First-principles data

According to LDA, trigonal In₅GaN₃As₃ (P3m1, No. 156) has an average DOS within approximately ±0.4 eV of the Fermi level of 0.311 states/eV per atom.

According to MN12-SX, trigonal bismuth sulfide (P31c, No. 159) (-0.8% biaxial strain in the (0001) plane) has a computed direct gap Eg,dir of 1.772 eV. Measurements on Bi2S3 (Pnma) find a smallest direct gap of 1.7 eV (electrodeposited film).

According to PET-OMat-S (machine-learned potential), monoclinic MgRh₆Cu (C2/m, No. 12) has an average volume per atom of 14 Å³/atom.

At the BEEF-vdW level, tetragonal In₂SiO (I-42d, No. 122) shows an average DOS within approximately ±0.2 eV of the Fermi level of 0.128 states/eV per atom.

According to PET-OMat-S (machine-learned potential), VPd4Au3 (Fmmm) (-2% biaxial strain in the (001) plane) has an average volume per atom of 16 Å³/atom.

At the PBEsol level, tetragonal P₂O₂Se (I4/mmm, No. 139) shows an average volume per atom of 12 Å³/atom.

According to r2SCAN, orthorhombic HfZrNi₂Ge₂ (Pmn2₁, No. 31) has a lattice constant a of 3.862 Å, a b lattice parameter of 6.522 Å, a lattice constant c of 7.294 Å, a volumetric mass density of 9.625 g/cc and a mean nearest-neighbour distance of 2.511 Å.

According to r2SCAN, Pb3BiO6 (R-3) has an average volume per atom of 16 Å³/atom.

According to r2SCAN, tetragonal BaCu₂GaS₄ (I-42m, No. 121) has a formation energy from the elements of -1.0 eV/atom.

At the MACE-MPA-0+D3(BJ) (machine-learned potential) level, dry ice (carbon dioxide) shows a formation energy from the elements of -1.5 eV/atom.

At the LDA (VWN) level, ScCu2Zn (Pm-3m) shows an average DOS within approximately ±0.4 eV of the Fermi level of 0.587 states/eV per atom.

At the LDA level, Zr3NO (R-3) (remark: doubtful: it includes the strain energy of another functional's geometry) shows a formation energy from the elements of -2.2 eV/atom.

According to r2SCAN+rVV10, monoclinic Ta₂Pt₂SiGe (Pm, No. 6) has a formation energy from the elements of -0.5 eV/atom.

According to HSE06+D3, orthorhombic AsNS₂Cl₆ (Immm, No. 71) has a computed direct gap Eg,dir of 2.309 eV.

According to HSE06, rhombohedral Ag₂FeSe₂O₆ (R-3m, No. 166) (remark: not the ground state; doubtful: it includes the strain energy of another functional's geometry) has a formation energy from the elements of -0.7 eV/atom.

At the r2SCAN level, monoclinic Zr₂S₃ (C2/m, No. 12) shows a reflectivity R(λ = 589 nm) of 32.26 %, a 589 nm refractive index of 1.406, an extinction coefficient k at 589 nm of 1.585, a 193 nm refractive index of 2.281 and an extinction coefficient k at 193 nm of 1.706.

At the MACE-MPA-0 (machine-learned potential) level, rhombohedral Ca₂TaZrO₆ (R3, No. 146) shows a formation energy from the elements of -3.2 eV/atom.

At the HSE06+D3(BJ) level, monoclinic C₄H₆ (C2/m, No. 12) (-2.25% biaxial strain in the (001) plane) (remark: doubtful) shows a reciprocal of the direction-averaged inverse hole effective mass of 1.172 m0.

At the r2SCAN+rVV10 level, YSc2Al2N5 (I4/mmm) shows a computed bandgap energy of 0.4 eV.

At the HSE06 level, tetragonal Pd₅Ag₂Te (I4mm, No. 107) (-2.4% uniaxial strain along [001]) shows an average volume per atom of 17 Å³/atom.

According to MS2, LaB4C4 (P-6m2) (+2.4% biaxial strain in the (0001) plane) has an average DOS within approximately ±0.2 eV of the Fermi level of 0.397 states/eV per atom, an elastic strain energy of 21.49 meV per atom and a ⟨σ∥⟩ (tension positive) of 12.00 GPa.

According to PBEsol, tetragonal chromium nitride (I4/mmm, No. 139) (-3% uniaxial strain along [100], other dimensions held) has a computed bandgap energy of 0.0 eV.

According to MACE-MPA-0 (machine-learned potential), trigonal Ta₂Os (P-3m1, No. 164) (remark: without LO-TO splitting) has a highest Γ-point phonon frequency of 157 1/cm.

According to HSE06, Co4Al3Si (P4/mmm) (at 5 GPa) has a computed bandgap energy of 0.0 eV.